Calculated properties

- (110) surface of germanium with every outermost atom terminated by a single hydrogen atom, etch step (*Ge)(*GeH)2GeH + HF(g) + H2O(g) → (*GeH)2GeHF + *GeH + H2O(g) (HF breaking the Ge-Ge back bond, with H2O as the proton's relay), periodic slab with a lateral area of 1.36 nm²: transition-state theory on HSE06-D3(BJ)//r2SCAN+rVV10 with a ωB97M-V cluster correction (remark: r2SCAN+rVV10 missed its lab check on barriers) log₁₀ of the surface reaction rate constant k (s⁻¹) from the adsorbed state at 25 °C -20.2, log₁₀ of the surface reaction rate constant k (s⁻¹) from the adsorbed state at 250 °C -7.3, log₁₀ of the surface reaction rate constant k (s⁻¹) from the adsorbed state at 600 °C -0.6
- low-cristobalite SiO2(101) carrying 4.9 single (Q³) SiOH groups per 100 Å², reaction Y-O-H* + Zr(NMe2)4 → Y-O-Zr(NMe2)3* + HNMe2 (next cycle's ligand exchange; following O-H* + YCp3 → O-Y(C5H5)2* + CpH and then O-Y(C5H5)2* + H2O → O-Y(C5H5)(OH)* + CpH and then O-Y(C5H5)(OH)* + H2O → O-Y(OH)2* + CpH; the grafted Y is bonded to three O and one OH of the surface), periodic cell with a 1.63 nm² cross section: transition-state theory on r2SCAN+rVV10 (remark: this method missed its lab check on barriers; a barrierless path may exist; a lower path may exist; a surface group had already gained or lost an atom, unlike in the equation; the starting fragment isn't quite the equation's) log10 k for the surface reaction of the adsorbed reactant (k in s⁻¹, 100 °C) 7.7, log10 k for the surface reaction of the adsorbed reactant (k in s⁻¹, 200 °C) 8.8, log10 k for the surface reaction of the adsorbed reactant (k in s⁻¹, 300 °C) 9.6, log10 k for the surface reaction of the adsorbed reactant (k in s⁻¹, 400 °C) 10.1
- (110) surface of silicon with every outermost atom terminated by a single hydrogen atom, etch step (*Si)SiF3 → *SiF + SiF2(g) (SiF2 leaving; once the site has reacted with 2 HF), periodic slab with a lateral area of 1.25 nm²: transition-state theory on HSE06-D3(BJ)//r2SCAN+rVV10 with a CCSD(T) cluster correction (remark: r2SCAN+rVV10 missed its lab check on barriers; a lower path may exist) log₁₀ k at 25 °C (barrier crossing, k in s⁻¹) -19.3, log₁₀ k at 250 °C (barrier crossing, k in s⁻¹) -5.2, log₁₀ k at 600 °C (barrier crossing, k in s⁻¹) 2.4
- β-Si3N4(0001) with 6.0 OH and 6.0 NH per nm², etch step (*N)2(*NH)SiF + HF(g) → (*N)2SiF2···*NH2 (HF adding across the Si-N back bond (to *NH), with a neighbouring group of the surface as the proton's relay), 1.50 nm² cell: transition-state theory on HSE06-D3(BJ)//r2SCAN+rVV10 with a ωB97M-V cluster correction (remark: r2SCAN+rVV10 missed its lab check on barriers; the surface is metastable, as it has a lower form) log₁₀ of the surface reaction rate constant k (s⁻¹) from the adsorbed state at 25 °C -10.7, log₁₀ of the surface reaction rate constant k (s⁻¹) from the adsorbed state at 250 °C -1.0, log₁₀ of the surface reaction rate constant k (s⁻¹) from the adsorbed state at 600 °C 4.1